{"compound": "Si₃N₄/Si(111)", "system": "N vacancy (charge +1; 1.2 Å into the amorphous Si3N4 from the interface; nearest its centre are Si at 1.6 Å, Si at 1.7 Å and N at 2.6 Å) in a stack", "method": "PBEsol on HSE06 geometries", "remark": "atoms' shifts narrowly missed their lab check; one small model of the interface; atoms move off their sites", "defect-induced Si 2p BE shift in the initial-state approximation (one atom, 3.5 Å from the defect center) [eV]": 0.26, "defect-induced Si 2p BE shift in the initial-state approximation (one atom, 3.7 Å from the defect center) [eV]": 0.28, "initial-state N 1s BE shift due to the defect for the atom with the lower of 2 distinct values 3.7 Å from its center [eV]": 0.15, "defect-induced N 1s BE shift without final-state effects (one atom 3.7 Å from the defect center, higher signed value of the 2 site types there) [eV]": 0.33}
{"compound": "amorphous In-Ga-Zn oxide (In:Ga:Zn = 1:2:1)", "system": "Ga atom (neighbours O at 1.80, 1.84 and 1.92 Å; H at 1.59 Å; nearest metal Ga at 2.79 Å; 1.59 Å from the defect) at an O vacancy holding one H (charge -1; as H on metal; the missing O was bonded to 1 In and 2 Ga; nearest metals Ga at 1.9 Å, In at 2.0 Å, Ga at 2.5 Å, Zn at 2.7 Å and In at 3.1 Å)", "method": "LAK ΔSCF on r2SCAN geometries", "remark": "not checked against measurements; a learned potential made the glass; metals trap two of the electrons, and in HSE06 such forms are almost never as stable as charge +1; includes a lasting rearrangement of the glass; without the cell's charged background, about 0.2 eV higher per unit of positive charge", "E_B(Ga 2p) − ⟨E_B(Ga 2p, defect-free film)⟩ [eV]": 0.14}
{"compound": "protonolysis reaction Ta(CH₃O)₂(OH)₃(g) + H₂O(g) → Ta(CH₃O)(OH)₄(g) + CH₃OH(g)", "method": "r2SCAN-D4//ωB97X-D3(BJ)", "remark": "the same calculation in ωB97M-V missed its lab check on transition metals' reaction enthalpies", "ΔH_r(T = 298 K) [kJ/mol]": 15.1}
{"compound": "O vacancy with 2 H atoms added near the interface between amorphous Al₂O₃ and β-Ga₂O₃(2̄01)", "system": "3.1 angstroms inside the Al₂O₃ (amorphous) from interface 1", "method": "TASK", "remark": "one site in one model; one charge is only metastable; its depth differs with its charge; the same calculation in HSE06 missed its lab check", "ε(+3/+2) above the β-Ga₂O₃ valence band maximum [eV]": -0.48}
{"compound": "Lu(iPr-guan)3 molecular solid", "system": "molecular solid, P1̄, 2 f.u. per primitive cell, assumed isostructural with the erbium analogue", "method": "rev-vdW-DF2", "calculated density [g/cm^3]": 1.361, "lowest optical phonon frequency at Γ [cm-1]": 27}
{"compound": "Ru(acac)2(ads) + O(ads) → Ru(acac)(ads) + CH₃C(O)₂CHC(CH₃)O(ads) on Ru(101̄1)", "system": "acac: acetylacetonate", "method": "rev-vdW-DF2", "remark": "this method puts whole depositions too far uphill; close to its periodic image, so may depend on the cell's size", "reaction energy with each species adsorbed separately [eV]": 0.36}
{"compound": "(W, N)-codoped TiO₂ in the α-PbO₂ structure (1 W_Ti + 2 N_O in 16 f.u.)", "system": "most stable configuration found, fully relaxed cell, C2 symmetry", "method": "r2SCAN+rVV10", "remark": "not checked against measurements; the α-PbO2-type cell's phonons weren't tested", "shortest cell length [Å]": 4.543, "length of the second-longest cell vector [Å]": 4.893, "longest unit-cell edge [Å]": 5.523, "V/Z [Å^3]": 30.69, "largest deviation of an atom from its ideal position [Å]": 0.08}
{"compound": "O vacancy with 2 Al substituting for 2 adjacent Hf near the monoclinic HfO₂(001)/amorphous SiO₂ interface", "system": "at a depth of 0.2 Å in monoclinic HfO₂ from interface 1", "method": "HSE06", "remark": "one site in one model", "net magnetic moment (spin only) in charge state 0 [μB]": 0.00}
{"compound": "β-Si₃N₄(0001) covered with NH₂ (6.0 nm⁻²) and NH (6.0 nm⁻²)", "system": "band of the symmetric C-H stretch of CH3 bonded to O (2 modes per cell) at the reacting site after the step N-H* + SiPh(OMe)3 → N-SiPh(OMe)2* + MeOH, in-plane cell area of 1.5 nm²", "method": "r2SCAN+rVV10", "remark": "not checked against measurements; the product may have lower forms", "IR intensity per cell with the field normal to the surface [km/mol]": 34}
{"compound": "inward hopping of Cl atoms at the RuAl(110) surface with Al/Ru termination", "system": "1.3 Cl·nm⁻², most stable surface site → most stable 2.15–4.3 Å subsurface site", "method": "RPBE on rescaled rev-vdW-DF2 geometries", "remark": "not checked against measurements; the saddle leads to a state with a displaced host atom", "ZPE-uncorrected overall barrier [eV]": 6.77}
{"compound": "gaseous SiCl3(NiPr2)", "system": "name: trichloro(diisopropylamino)silane", "method": "binary-encounter-Bethe (BEB) theory on G0W0 levels//ωB97X-D3(BJ)", "remark": "this method missed its lab check", "peak value of the total electron ionisation cross-section Q_ion [Å²]": 32.3}
{"compound": "amorphous In-Ga oxide (In:Ga = 2:1)", "system": "Ga atom (bonded to 4 O; 3.88 Å from the defect) at interstitial H (charge -1; as H on metal; nearest metals Ga at 1.6 Å, In at 2.3 Å, In at 2.9 Å, In at 3.5 Å and In at 3.6 Å)", "method": "r²SCAN", "remark": "not checked against measurements; a learned potential made the glass; usually not the lowest form at this charge; includes a lasting rearrangement of the glass; without the cell's charged background, about 0.2 eV higher per unit of positive charge; with the core hole its sign may differ", "initial-state Ga 1s core-level binding energy shift relative to the Ga average in the defect-free film [eV]": 0.12, "change in the atom's initial-state Ga 1s binding energy on introducing the defect [eV]": -0.04}
{"compound": "GaAlAs2 (P-4m2) with Si on 3.12% of the Al sites (3.4×10²⁰ cm⁻³)", "system": "ordered alloy, periodic array of neutral dopants, at the undoped r2SCAN lattice, no spin-orbit coupling", "method": "r²SCAN", "remark": "not checked against measurements", "number of free electrons per dopant atom": 1}
{"compound": "amorphous 3:1:1 indium-gallium-zinc oxide", "system": "In atom (neighbours O at 2.01, 2.14, 2.15 and 2.28 Å; H at 1.75 Å; nearest metal Ga at 2.97 Å; 1.75 Å from the defect) at an O vacancy with one H 2.7 Å away (charge -1; as H on metal; the missing O was bonded to 4 In; the metals nearest to the vacant site are In at 1.9 Å, In at 2.3 Å, In at 2.6 Å, In at 2.7 Å and In at 2.8 Å)", "method": "r²SCAN", "remark": "such values missed their lab check, which had only other elements; a learned potential made the glass; it may ionize in a larger cell; metals trap two of the electrons, and in HSE06 such forms are almost never as stable as charge +1", "C_Q (e²qQ/h) of ¹¹⁵In [MHz]": -359, "quadrupolar asymmetry parameter η_Q": 0.18}
{"compound": "gaseous SiEt2Cl", "system": "name: chlorodiethylsilicon", "method": "binary-encounter-Bethe (BEB) theory on G0W0 levels//ωB97X-D3(BJ)", "remark": "not checked against measurements", "total electron-impact ionization cross section at 70 eV [Å²]": 19.2, "total electron-impact ionization cross section at 100 eV [Å²]": 18.3, "total electron-impact ionization cross section at 200 eV [Å²]": 14.1, "total electron-impact ionization cross section at 500 eV [Å²]": 8.05, "total electron-impact ionization cross section at 1000 eV [Å²]": 4.82}
{"compound": "amorphous oxide of Ga and Zn in the atomic ratio 5:1", "system": "Ga atom (bonded to 5 O; 3.47 Å from the defect) at an O vacancy with one H 2.9 Å away (charge -1; as H on metal; the missing O was bonded to 3 Ga; the metals nearest to the vacant site are Ga at 1.5 Å, Ga at 1.6 Å, Ga at 2.1 Å, Ga at 3.1 Å and Ga at 3.5 Å)", "method": "r²SCAN", "remark": "such values missed their lab check; a learned potential made the glass; metals trap two of the electrons", "C_Q (e²qQ/h) of ⁷¹Ga [MHz]": 21.4, "quadrupolar asymmetry parameter η_Q": 0.14}
{"compound": "tetragonal Ru₂Al₃", "space_group": "I4/mmm", "system": "Sn substituting for Ru (SnRu)", "method": "optB86b-vdW on r2SCAN geometries", "remark": "not checked against measurements", "solution energy of Sn relative to bulk Sn and bulk Ru [eV]": 2.71}
{"compound": "a-InGaZnO₄ at a low density of 5.24 g/cm³", "system": "Ga atom (bonded to 4 O; 3.56 Å from the defect) at an O vacancy with one H 2.4 Å away (charge -1; as H on metal; the missing O was bonded to 1 Ga and 2 Zn; the metals nearest to the vacant site are Zn at 1.5 Å, Ga at 1.6 Å, Zn at 1.6 Å, Zn at 3.5 Å and Ga at 3.6 Å)", "method": "r²SCAN", "remark": "such values missed their lab check; a learned potential made the glass; metals trap two of the electrons, and in HSE06 such forms are almost never as stable as charge +1", "C_Q (e²qQ/h) of ⁷¹Ga [MHz]": 19.8, "quadrupolar asymmetry parameter η_Q": 0.78}
{"compound": "wurtzite GaN", "space_group": "P6₃mc", "system": "Ge substituting for Ga next to Li substituting for Ga (GeGa–LiGa), charge -1, atom: Li with 4 N at 2.01 to 2.09 Å, part of the defect", "method": "r²SCAN", "net Bader charge on Li in the ground state [e]": 0.83}
{"compound": "the aqueous cleavage of the Si-Si bond of Si(OH)2-Si on an edge of a ten-atom cage cut from silicon and capped with H, as on a (100) face (a cluster model of silicon) by F⁻ with NH4⁺", "system": "3 further explicit waters, etchant at 1 mol/L, its parts already together, associative path", "method": "PBE0-D3(BJ)/SMD//B3LYP-D4", "remark": "this method missed its lab check", "G_rel of the reactant complex (RC) at 25 °C, with the infinitely separated reactants set to zero [kJ/mol]": 2.4, "Gibbs free energy of the first transition state (Si-F bond formation) relative to the separated reactants at 25 °C [kJ/mol]": 37.8, "Gibbs energy change from the separated reactants to the first intermediate (adduct) at 25 °C [kJ/mol]": 26.6, "free energy of the second transition state (Si–Si bond breaking) with respect to the isolated reactants at 25 °C [kJ/mol]": 33.1, "Gibbs energy of the 2nd intermediate with respect to the infinitely separated reactants at 25 °C (bond ruptured, new group attached to the centre) [kJ/mol]": 17.6, "ΔG‡ for H transfer via TS3 measured from the separated reactants at 25 °C [kJ/mol]": 24.8}
{"compound": "the aqueous oxidation of the Si-H bond of Si(GeH3)3-H (a cluster model of SiGe) by ClO⁻", "system": "3 further explicit waters, etchant at 1 mol/L, multistep oxidation", "method": "PBE0-D3(BJ)/SMD//B3LYP-D4", "remark": "this method missed its lab check", "G_rel of the reactant complex (RC) at 25 °C, with the infinitely separated reactants set to zero [kJ/mol]": 31.1, "Gibbs free energy of the first transition state (Si-O bond formation) relative to the separated reactants at 25 °C [kJ/mol]": 51.4, "free energy of the adduct intermediate relative to the isolated reactants at 25 °C [kJ/mol]": 47.7, "Gibbs energy of the second transition state relative to the separated reactants, H–O forms, Si–H breaks and O–Cl breaks, 25 °C [kJ/mol]": 79.1, "ΔG(separated reactants → product complex) at 25 °C [kJ/mol]": -355.9}
{"compound": "zinc blende InAs", "system": "vanadium substituting for In, 1×10^20 uncharged defects per cm³, each with 2 unpaired electrons", "method": "PBEsol (partly with r2SCAN force constants) + T-matrix and Boltzmann transport", "remark": "the same calculation in r2SCAN missed its lab check; leaves out scattering by the defect's spin or reorientation; the host's gap nearly or wholly closes in this functional", "⟨τ_ph-def⁻¹⟩ at 0.5 THz (IFC perturbation only) [ns⁻¹]": 0.073, "⟨τ_ph-def⁻¹⟩ at 1 THz (IFC perturbation only) [ns⁻¹]": 2.9, "⟨τ_ph-def⁻¹⟩ at 1.5 THz (IFC perturbation only) [ns⁻¹]": 34, "⟨τ_ph-def⁻¹⟩ at 2 THz (IFC perturbation only) [ns⁻¹]": 27}
{"compound": "amorphous In₂O₃ with one O atom replaced by F", "system": "O site, d(O–In) = 2.09, 2.14, 2.21, 2.27 Å in the pristine structure", "method": "HSE06 (relaxed in HSE06)", "remark": "a learned potential made the glass; not checked against measurements; one site in one model", "Fermi level, counted upwards from the conduction band minimum, at which the ion takes two electrons and parts into a neutral O vacancy and a distant ion (charge +1) [eV]": 0.82}
{"compound": "the aqueous conversion of [Ce(NO3)(H2O)8]³⁺ (tricapped trigonal prismatic, singlet, ligand bound by 1 O) to [Ce(NO3)(H2O)6]³⁺ (dodecahedral, singlet, ligand bound by 2 O)", "system": "balanced by liquid water; ligand, in any protonation state: nitrate", "method": "ωB97M-V/SMD//B3LYP-D4 with no outer waters", "remark": "not checked against measurements", "standard Gibbs energy change at 25 °C [kJ/mol]": -5.1}
{"compound": "MoO(OH)Cl₂* → MoO₂Cl₂* + H* on the Mo/Si-terminated (110) surface of tetragonal MoSi₂", "method": "rev-vdW-DF2", "oxygen-hydrogen distance in the activated complex (bond being broken) [Å]": 1.47, "magnitude of the imaginary vibrational wavenumber at the saddle point, slab kept rigid [cm-1]": 1054, "Bader charge on the adsorbate in the transition state (net) [e]": -1.42, "ZPE difference between transition state and initial state [eV]": -0.19}
{"compound": "Mg-substituted m-phase Hf₀.₂₅Zr₀.₇₅O₂ (P21/c) with a Mg cation fraction of 6.25% and a compensating O-vacancy fraction of 3.12%", "system": "zero external stress, random alloy modelled by one Zr₂₃Hf₇Mg₂O₆₂ SQS", "method": "PBEsol", "remark": "not checked against measurements", "calculated energy gap (counting any defect levels) [eV]": 3.58}
{"compound": "polar orthorhombic (Pca21) ZrO2 with La on 3.12% of the cation sites and V on 3.12% of the cation sites", "system": "stress-free, one quasi-random Zr30LaVO64 cell", "method": "r²SCAN", "remark": "not checked against measurements", "mean optical dielectric constant": 5.09}
{"compound": "Pca2_1 HfO₂ (010) slab in vacuum (6 cation layers)", "system": "polar axis c, 2×1 cell, bare, doped with 1 Ti for Hf per 53 Å² cell, dopants in the second cation layer at the face with the higher vacuum level before doping", "method": "r2SCAN+rVV10", "remark": "not checked against measurements", "effective coordination number averaged over Ti sites": 5.7, "average Ti–ligand distance in the first coordination shell [Å]": 1.954, "average q_Bader(Ti) [e]": 2.34, "mean Δ(bond vector) far from dopants [Å]": 0.01}
{"compound": "amorphous In-Zn oxide (In:Zn = 1:1)", "system": "Zn atom (bonded to 4 O; 3.71 Å from the defect) at an O vacancy holding one H (charge -1; as H on metal; the missing O was bonded to 1 In and 2 Zn; nearest metals Zn at 1.8 Å, In at 2.4 Å, Zn at 2.4 Å, In at 3.4 Å and Zn at 3.7 Å)", "method": "r²SCAN", "remark": "not checked against measurements; a learned potential made the glass; it may ionize in a larger cell; metals trap two of the electrons, and in HSE06 such forms are almost never as stable as charge +1; without the cell's charged background, about 0.2 eV higher per unit of positive charge; with the core hole its sign may differ", "initial-state Zn 1s core-level binding energy shift relative to the Zn average in the defect-free film [eV]": -0.13, "change in the atom's initial-state Zn 1s binding energy on introducing the defect [eV]": -0.07}
{"compound": "gas-phase ligand-exchange reaction RuH(O)F₃ + BH₃ → RuH₂(O)F₂ + BH₂F", "method": "PBE0-D3(BJ)//ωB97X-D3(BJ)", "remark": "not checked against measurements; a species has a lower, rearranged form", "ΔH‡ (298 K, singlet path, vs. separated reactants) [kJ/mol]": -12.6}
{"compound": "zircon (ZrSiO₄)", "system": "Al substituting for Si next to H at an interstitial site (Al_Si–Hᵢ), lowest-energy structure taken separately for each charge", "method": "HSE06", "remark": "not checked against measurements", "(0/+) donor level above the valence band [eV]": 0.27, "linear pressure coefficient of ε(+1/0) − E_VBM [meV/GPa]": -3, "pressure coefficient of E_C − ε(+1/0) [meV/GPa]": 31}
{"compound": "gas-phase silylation Ir(hfac)(CO)2 + SiH4 → Ir(SiH3)(CO)2 + Hhfac", "system": "Hhfac: hexafluoroacetylacetone (enol), hfac: hexafluoroacetylacetonate", "method": "ωB97M-V//ωB97X-D3(BJ)", "remark": "not checked against measurements", "H(TS) − ΣH(isolated starting reactants) at 298 K for step 2 of 2 on the singlet path [kJ/mol]": 76.9}